Calculated properties

* Mn2Co4Au2N in I4/mmm: SevenNet-l3i5 (machine-learned potential) formation enthalpy 0.02 eV/atom
* tetragonal Hg5Se2Te3 in I-4m2: PET-MAD-S 1.6 (machine-learned potential) formation enthalpy -0.22 eV/atom